Mg2NiN2 [Fmmm]; r2SCAN; density: 3.963 g/cm³; mean distance to the nearest neighbour: 1.925 Å; lattice constant a: 4.408 Å; lattice constant b: 4.409 Å; lattice constant c: 11.67 Å; mean distance from the Mg site to its 5 nearest neighbours: 2.202 Å
Al$_{4}$Cu$_{2}$Ag [I4/mmm, tetragonal]; r2SCAN; density: 5.288 g/cm³; mean distance to the nearest neighbour: 2.597 Å; lattice constant a: 6.105 Å; lattice constant c: 5.777 Å; mean distance from the Ag site to its 8 nearest neighbours: 2.597 Å
ZrSi$_{2}$ [P6$_{4}$22, hexagonal]; r2SCAN; density: 4.907 g/cm³; mean distance to the nearest neighbour: 2.693 Å; lattice constant a: 5.005 Å; lattice constant c: 6.896 Å; mean distance from the Zr site to its 10 nearest neighbours: 2.830 Å [observed: ZrSi2 (orthorhombic, Cmcm): density 4880 kg/m³]
InGaAl2Sb3As [Cm]; r2SCAN; density: 4.882 g/cm³; mean distance to the nearest neighbour: 2.571 Å; lattice constant a: 8.702 Å; lattice constant b: 8.684 Å; lattice constant c: 7.485 Å; β of the conventional cell: 125.3 °
GaPdZrLi [F$\bar{4}$3m, cubic]; r2SCAN; density: 7.282 g/cm³; mean distance to the nearest neighbour: 2.729 Å; lattice constant a: 6.301 Å; mean distance from the Ga site to its 8 nearest neighbours: 2.729 Å
InGaAs2 [P4/nmm]; r2SCAN; density: 6.294 g/cm³; mean distance to the nearest neighbour: 2.602 Å; lattice constant a: 5.451 Å; lattice constant c: 5.938 Å; mean distance from As to its 5 nearest neighbours: 2.717 Å
GaCuYMg [F$\bar{4}$3m, cubic]; r2SCAN; density: 5.377 g/cm³; mean distance to the nearest neighbour: 2.913 Å; lattice constant a: 6.727 Å; mean distance from the Cu site to its 8 nearest neighbours: 2.913 Å
half-Heusler GaPtTa, uniaxial [110] strain of +2%; r2SCAN; density: 13.46 g/cm³; mean distance to the nearest neighbour: 2.603 Å; shortest distance from Pt to its first shell of neighbours: 2.603 Å; longest distance from Pt to its first shell of neighbours: 2.625 Å; mean transverse strain: -0.591 %
HgNa$_{2}$SiS$_{4}$ [I$\bar{4}$2m, tetragonal]; r2SCAN; density: 3.435 g/cm³; mean distance to the nearest neighbour: 2.336 Å; lattice constant a: 5.537 Å; lattice constant c: 12.71 Å; mean distance from the Na site to its 4 nearest neighbours: 2.713 Å
WNbS3Te [P3m1]; r2SCAN+D3(BJ); density: 6.830 g/cm³; mean distance to the nearest neighbour: 2.493 Å; lattice constant a: 3.343 Å; lattice constant c: 12.57 Å; mean distance from the Nb site to its 6 nearest neighbours: 2.473 Å
KRbLaYTe3S [Pm]; r2SCAN; density: 4.393 g/cm³; mean distance to the nearest neighbour: 3.097 Å; lattice constant a: 7.823 Å; lattice constant b: 4.502 Å; lattice constant c: 8.748 Å; β of the conventional cell: 109.7 °
CdCu$_{2}$GeSe$_{3}$S [P1, triclinic]; r2SCAN; density: 5.410 g/cm³; mean distance to the nearest neighbour: 2.358 Å; lattice constant a: 5.610 Å; lattice constant b: 5.627 Å; lattice constant c: 6.879 Å; mean distance from Se to its 4 nearest neighbours: 2.476 Å